{"compound": "CaSn2Te3", "space_group": "P-3m1, No. 164", "system": "+2% biaxial strain in the (0001) plane", "method": "GGA-PBEsol", "atomic volume [Å³ per atom]": 32.0}
{"compound": "CuC2N3 (copper(I) dicyanamide)", "space_group": "Cmcm, No. 63", "method": "DD-r2SCANH", "calculated E_gap [eV]": 4.24}
{"compound": "anti-B-sesquioxide-type magnesium nitride", "space_group": "C2/m, No. 12", "method": "GGA-PBEsol", "atomic volume [Å³ per atom]": 11.6}
{"compound": "Sc4SnSe3", "space_group": "Cmmm, No. 65", "system": "-1.5% biaxial strain in the (010) plane", "method": "HSE06 hybrid DFT", "atomic volume [Å³ per atom]": 20.9}